Simulation summary

Crystal, Functional, Remark, log10 of the upper limit to the rate constant in s⁻¹ at 300 °C in 100 Pa of N2
gas-phase reaction BH2N(C(CH3)(NCH3))(CH3) → BHN(C(CH3)(NCH3))(CH3) + H, a collision-limit estimate on ωB97M-V//PBE0-D3(BJ) with Lindemann falloff, not checked against measurements, -15.2
gas-phase reaction Nb(CH3)3Cl2 → Nb(CH3)3Cl + Cl, a collision-limit estimate on r²SCAN-D4//PBE0-D3(BJ) with Lindemann falloff, not checked against measurements, -17.3